Computed values

formula	symmetry	case	functional	remark	result	experiment
ordered Mg₀.₂Zn₀.₂Cd₀.₆O	Cm, monoclinic	-	SevenNet-l3i5 (machine-learned potential)	-	formation energy per atom -1.39 eV per atom	-
As1 I1 Ni2	P6̄m2, hexagonal	(112̄0) surface, 5.6 Å film	DFT-LDA	-	surface energy γ 0.77 J m⁻²	-
A15 niobium-germanium	Pm3̄n, cubic	neutral Nb_Ge center, 32-atom cell	DFT (PBEsol)	-	avg. 1NN radial relaxation around the defect (+ outward, − inward) 0.029 Å; largest host-atom relaxation distance 0.034 Å	-
C1 Si5	C2/m, monoclinic	B_Si center (site 1 of 3), 10% B	DFT (PBE)	-	density of states within about 0.4 eV of the Fermi energy 0.142 states/eV per atom	-
Al1 Ga1 Ge1 O5	Pc, monoclinic	neutral Ge_Ga center (6-fold site), 32-atom cell	DFT (PBE)	-	avg. 1NN radial relaxation around the defect (+ outward, − inward) 0.030 Å; largest host-atom relaxation distance 0.058 Å	-
anti-Ruddlesden-Popper Sr₄Sb₂O	I4/mmm, tetragonal	-	DFT (PBEsol)	-	cell parameter a 4.938 Å; cell parameter along the c axis 17.11 Å	-
ordered W₀.₅Mo₀.₅Se₂	Pmma, orthorhombic	2D sheet, 2 layers	optB88-vdW	-	VBM depth below vacuum 5.36 eV	-
ordered Ga₀.₅Al₀.₅As	Cm, monoclinic	(010) surface, 10.1 Å film	HSE06@PBE	-	VBM depth below vacuum 5.51 eV	-
RuIr	P-6m2	(11-20) surface, 4.1 Å film	DFT (PBEsol)	-	mean nearest-neighbour distance 2.474 Å; slab thickness between the outermost nuclei 2.483 Å; shortest nearest-neighbor distance 2.449 Å	-
ordered Cd₀.₇₅Zn₀.₂₅S	P1, triclinic	neutral Cd_Zn center, 32-atom cell, from the pure elements	TPSS	doubtful: it includes the strain energy of another functional's geometry	formation energy E_f 0.67 eV	-
antiperovskite Ca₃PbO	-	N_O center, 1 in 7	SevenNet-0 (machine-learned potential)	-	energy of substitution 3.61 eV	-
N2 O1 Ti2	Cmc2₁, orthorhombic	(010) surface, 9.0 Å film	DFT-LDA	doubtful: it includes the strain energy of another functional's geometry	surface energy γ 1.56 J m⁻²	-
Ge1 Si4 Sn1	C222₁, orthorhombic	-	PET-OMAD-S (machine-learned potential)	-	volume per atom 22.5 Å³ per atom	-
ordered Al₀.₅In₁.₅PO₅	P1, triclinic	-	DFT (r2SCAN)	-	formation energy per atom -2.27 eV per atom	-
CsI3	Pnma	(010) surface, 6.8 Å film	DFT (PBEsol)	-	surface energy γ 0.06 J m⁻²	-
Ag2 Al1 Cu1	P3m1, trigonal	(112̄0) surface, 8.5 Å film	DFT (PBEsol)	-	vacuum work function 4.39 eV	-
rock-salt rubidium chloride	Fm3̄m, cubic	(001) surface, 13.1 Å film	DFT-LDA	-	VBM depth below vacuum 6.27 eV	-
Al2InN3	P-3m1	(10-10) surface, 10.5 Å film	DFT (PBE)	-	vacuum work function 4.49 eV	-
Pb1 S1 Se1 Sn1	R3m, rhombohedral	-	PET-OMat-S (machine-learned potential)	-	volume per atom 27.5 Å³ per atom	-
CsCl-type ruthenium aluminide	-	(110) surface, 4.2 Å film	DFT (PBEsol)	-	vacuum work function 4.82 eV	-
Be1 Co1 Fe1 Si1	F4̄3m, cubic	(110) surface, 9.4 Å film	DFT (PBEsol)	doubtful	vacuum work function 5.02 eV	-
ordered Mg₀.₇₅Zn₀.₂₅O	R3̄m, rhombohedral	F_O center (next to 3 Mg and 3 Zn), 1 in 16	DFT (PBE)	doubtful	total spin moment per cell 0.124 μ_B; highest spin magnetic moment among all atomic sites 0.010 μ_B	-
HfO2	P42/nmc	(100) surface, 9.0 Å film	DFT (r2SCAN)	-	electron affinity (EA) 1.69 eV	HfO2 (phase not stated): electron affinity = 2.7 eV
Al6 Fe1 Mo1	C2/m, monoclinic	(010) surface, 9.1 Å film	DFT-LDA	doubtful: it includes the strain energy of another functional's geometry	surface energy γ 1.86 J m⁻²	-